WF6 on clean Co(0001), coverage 1.19 per nm², intact / r2SCAN+rVV10 (remark: partly dissociated, with a bond stretched by over 18%) / shortest bond from adsorbate W to surface Co 2.34 Å / shortest bond from adsorbate F to surface Co 2.09 Å / largest change in W-F bond length on adsorption 0.384 Å